Within DFT-r2SCAN, BaZnTe2O7 (Ama2, orthorhombic) is found to have a maximum first-shell bond length around barium of 3.016 Å.

Within DFT-HSE06, BaCuBSe3 (C2/m, monoclinic) (P = 4 GPa) is found to have a maximum first-shell bond length around barium of 4.145 Å and a volume change of -11.70 %.